the reaction AlH2(N(CH3)3)* → AlH(N(CH3)3)* + H* on Al/Ru-terminated RuAl(110) | RPBE//rev-vdW-DF2 (remark: this method puts whole depositions too far uphill) | surface reaction energy ΔE, each adsorbate in its own cell: -0.08 eV